{"formula": "SrTa2V2O11", "sg": "#8", "case": "Re_{Ta} center (site 2 of 2), 1 out of 4", "xc": "r²SCAN+rVV10", "net spin moment of the cell [μB]": 2, "largest spin moment on one atom [μB]": 0.883}
{"formula": "Y2ZnGeN4", "sg": "#6", "case": "C_{N} center (next to 2 Ge), 1 out of 16", "xc": "vdW-DF2", "net spin moment of the cell [μB]": 0.999, "largest spin moment on one atom [μB]": 0.356}
{"formula": "Sr4PbSe5", "sg": "#87", "xc": "GW (G0W0 from PBEsol)", "computed smallest direct gap [eV]": 2.801}
{"formula": "LaY2Fe9", "sg": "#166", "xc": "DFT (r2SCAN)", "density of states within about 0.4 eV of the Fermi level [states/eV per atom]": 0.779, "spin polarisation near the Fermi level [%]": -58.63, "largest spin moment on one atom [μB]": 2.572}
{"formula": "MgPb3Sn2Se6", "sg": "P3m1", "case": "neutral Mg-on-Sn antisite (site 1 of 2), 36-atom cell", "xc": "r²SCANh", "computed widest gap near the Fermi level [eV]": 1.012, "computed gap between filled and empty levels [eV]": 1.012}
{"formula": "Au3Cu (110)", "sg": "#47", "case": "6.1 Å thick", "xc": "EAM (force field)", "surface energy [J/m2]": 1.3}
{"formula": "TiV6Mo5", "case": "(010) thin film, approximately 13 Å thick, {110} in cubic notation, with manganese replacing the outermost vanadium", "xc": "DFT (PBEsol)", "remark": "doubtful", "largest spin moment on one atom [μB]": 0.495}
{"formula": "Nb8Mn3Fe5", "sg": "#221", "xc": "mBEEF", "remark": "doubtful: it includes the strain energy of another functional's geometry", "energy of mixing from NbMn and NbFe in the Pm-3m structure [meV/atom]": 14.08}
{"formula": "ScPtAl", "sg": "#62", "xc": "SevenNet-l3i5 (machine-learned potential)", "bulk modulus [GPa]": 130}
{"formula": "Ni6CuGe", "sg": "#187", "case": "Vac_{Ni} (q = 0) center (site 1 of 2), 24-site supercell, all Δμ = 0 relative to the elemental phases", "xc": "N12", "remark": "doubtful: it includes the strain energy of another functional's geometry", "defect formation energy [eV]": 1.4}
{"formula": "Ca2Au2Mg3ZnGa2", "sg": "#5", "xc": "PET-MAD-S 1.6 (machine-learned potential)", "bulk modulus [GPa]": 56}
{"formula": "Ta7Nb5Cr4", "sg": "P-43m", "xc": "r²SCAN-L", "density of states within about 0.4 eV of the Fermi level [states/eV per atom]": 1.269}